Computed values

| compound | symmetry | case | method | remark | result |
|---|---|---|---|---|---|
| a-InGaZnO4 surface, OH coverage 6.9 nm⁻² | - | reaction O-H* + O-Hf(NEtMe)3* → (O)2Hf(NEtMe)2* + HNEtMe (later ligand exchange; following O-H* + Hf(NEtMe)4 → O-Hf(NEtMe)3* + HNEtMe; the grafted Hf is bonded to two O of the surface), surface supercell of 1.16 nm² | rev-vdW-DF2//r²SCAN+rVV10 | r2SCAN+rVV10 missed its lab check on barriers; a higher saddle may lie on the way; may be largely strain; one patch of a glass that a learned potential made | activation barrier (from the start of the path) 0.36 eV; reverse barrier (from the adsorbed products) 0.30 eV |
| amorphous In-Zn-O with In:Zn = 1:5 | - | Zn atom (bonded to 5 O; 3.98 Å from the defect) at an O vacancy holding one H (charge +1; as H on metal; the missing O was bonded to 1 In and 4 Zn; nearest metals Zn at 1.8 Å, Zn at 2.2 Å, In at 2.2 Å, Zn at 2.6 Å and Zn at 2.7 Å) | LAK on r²SCAN geometries | such values missed their lab check; a learned potential made the glass | quadrupole coupling C_Q of ⁶⁷Zn 11.8 MHz |
| dissociation of adsorbed Si2Cl6 into 2 adsorbed SiCl3 on the Si-terminated TaSi2(10-12) surface | - | - | RPBE//rev-vdW-DF2 | a lower path, on which other bonds change too, may exist; DFT didn't follow the whole path; the reactant is unbound in this method, so this means little | activation barrier from the adsorbed reactant 1.25 eV |
| Σ51 (117)[1-10] symmetric tilt grain boundary in rock-salt ZrN | - | - | DFT (r2SCAN) | not checked against measurements | work of separation to the crystal's plain, relaxed faces 1.53 J/m²; work of cleaving the perfect crystal on the boundary's planes 3.80 J/m² |
| amorphous In-Ga-Zn-O (In:Ga:Zn = 1:1:2) | - | Zn atom (bonded to 4 O; 4.00 Å from the defect) at an O vacancy holding two H (charge 0; as two H on metals; the missing O was bonded to 2 In and 2 Zn; nearest metals Zn at 1.8 Å, In at 2.2 Å, In at 2.4 Å, Zn at 3.0 Å and Ga at 3.4 Å) | HSE06 on r²SCAN geometries | such values missed their lab check; a learned potential made the glass | quadrupole coupling C_Q of ⁶⁷Zn -7.2 MHz |
| ring-opening step cyclo[CCH(O)CHCCHCH]* -> CHCCHCHCCHO* on the W(110) surface | - | - | r²SCAN+rVV10//rev-vdW-DF2 | the same calculation in rev-vdW-DF2 missed its lab check | activation barrier from the adsorbed reactant 0.24 eV |
| gas-phase dissociative ionization e⁻ + Ti(SiH3)(OMe)3 → Ti(OMe)3 + SiH3⁺ + 2 e⁻ | - | - | B2GP-PLYP-D3(BJ)//ωB97X-D3(BJ) | not checked against measurements | thermochemical threshold energy at 0 K 10.20 eV |
| C2H4 adsorbed on CO-precovered Ir(111) with 3.9 CO per nm² | - | A = 1.03 nm² | rev-vdW-DF2 | - | net Bader charge on the adsorbate -0.10 e; work function change on adsorption -0.26 eV; highest harmonic wavenumber of the adsorbate 3036 cm-1 |
| HfO2 | P2_1/c | tensile loading ∥ [101], lateral and shear stresses relaxed, baddeleyite structure, a < b < c, monoclinic angle β = 100° | DFT-PBEsol | - | true tensile stress (at 1% tensile strain) 2.55 GPa; true tensile stress (at 2.5% tensile strain) 5.94 GPa; true tensile stress (at 5% tensile strain) 9.98 GPa; true tensile stress (at 6.2% tensile strain) 10.7 GPa; true tensile stress (at 6.9% tensile strain) 10.7 GPa; true tensile stress (at 7.5% tensile strain) 10.1 GPa |
| a-Si3N4 slab terminated by NH2 (4.3 nm⁻²) and NH (4.3 nm⁻²) | - | bis(ethylcyclopentadienyl)ruthenium adsorbed on a full inhibitor layer of HCOOH (bound by HCOOH + NH2* → CHO2* + NH3; 4.3 per nm²), less one molecule per cell,, 1.16 nm² supercell, gas pressure 10 Pa | transition-state theory on rev-vdW-DF2//r²SCAN+rVV10 | not checked against measurements; crowded by its periodic images; one patch of a glass that a learned potential made; the slab has a lower form; with estimated vibrations | log10 of the equilibrium fractional coverage by the intact molecule, ignoring reactions (250 °C) -6.2 |
| the aqueous equilibrium [Ce(HO2)2(H2O)5]⁺ + HO2⁻ ⇌ [Ce(HO2)3(H2O)3] + 2 H2O | - | ligand, in any protonation state: peroxide | ωB97M-V/C-PCM//B3LYP-D4 with no outer waters | the same calculation in ωB97M-V/SMD missed its lab check | log10 of the binding constant at 25 °C 16.1 |
| amorphous In-Ga-Zn-O (In:Ga:Zn = 2:1:1) | - | H atom (neighbours Ga at 1.60 Å (which has 3 O), In at 2.21 Å (4 O); nearest O at 2.82 and 2.87 Å) at an O vacancy holding one H (charge +1; as H on metal; the missing O was bonded to 1 In, 1 Ga and 1 Zn; nearest metals Ga at 1.8 Å, In at 2.3 Å, Zn at 2.6 Å, Ga at 3.3 Å and Zn at 3.5 Å) | HSE06 on r²SCAN geometries | such values missed their lab check, which had only other elements; a learned potential made the glass | quadrupole coupling C_Q of ²H 0.069 MHz; field-gradient asymmetry η 0.22 |